DFT results

Within DFT-PBE, orthorhombic ZnWO4 (zinc tungstate) (No. 63) is found to have a crystal density of 6.20 g/cm3 and a cohesive energy of 5.57 eV atom⁻¹. When ZnWO4 (P2/c) is measured, the density is 7.8 g/cm³ (experimental density).

YPt2Al (P63/mmc) (compare: mixture) was studied in RPBE against the same mixture, where its E_RPBE(compound) − E_RPBE(competing-phase mixture) equals 13 meV atom⁻¹.

Within DFT-r2SCAN, hexagonal Ti9Be8Si4Te3 (No. 189) is found to have a magnetic moment of 0.00 Bohr magnetons per atom.

cubic Ti6BiSb (No. 200) was studied in DFT-r2SCAN, where its ΔEf equals -0.31 eV atom⁻¹.

tetragonal KFeH3 (No. 123) was studied in DFT-r2SCAN, where its average volume per atom equals 11.1 Å3/atom.

trigonal Bi4SnTe7 (No. 164) was studied in rev-vdW-DF2, where its average volume per atom equals 34.4 Å3/atom.

hexagonal BaInO2Cl (No. 187) was studied in r2SCANh, where its magnetic moment equals 0.00 Bohr magnetons per atom.

Within r2SCAN+U, Cs2RbCrO4 (Pmmn) is found to have a mass of O2 liberated in step 1 per unit mass of starting material of 1.4 %.

monoclinic Tb(OH)3 (terbium hydroxide) (No. 10) was studied in DFT-r2SCAN, where its crystal density equals 3.69 g/cm3 and its signed distance to the hull of all other phases (positive above) equals 219 meV atom⁻¹. Measurements on Tb(OH)3 (P63/m) find a density of 5.72 g/cm³.

Within r2SCAN+U, orthorhombic Cr2F7 (No. 74) is found to have a computed minimum vertical gap between the valence and conduction bands of 1.00 eV.

Within DFT-PBE, rhombohedral Rb2LiAlF6 (No. 166) (without spin polarization) is found to have a crystal density of 3.69 g/cm3 and a cohesive energy of 4.53 eV atom⁻¹.

trigonal ZrAs2O6F2 (No. 147) was studied in DFT-r2SCAN, where its magnetic moment equals 0.00 Bohr magnetons per atom.

Within DFT-PBE, triclinic Ag12Te5S2 (No. 1) is found to have a crystal density of 7.41 g/cm3, a cohesive energy of 2.56 eV atom⁻¹ and a DOS at the Fermi level of 0.30 per eV per atom.

monoclinic CoFeS4 (No. 14) was studied in r2SCAN, from the elastic constants, where its compressional wave speed in the polycrystal equals 7.27 km/s, its polycrystalline transverse sound velocity equals 4.45 km/s and its elastic Debye temperature equals 611 K.

tetragonal Co3Zn2 (No. 92) was studied in DFT-r2SCAN, where its average volume per atom equals 12.0 Å3/atom.

Within r2SCAN+rVV10, trigonal Cr3Se3Br2Cl (No. 157) is found to have an average volume per atom of 22.6 Å3/atom.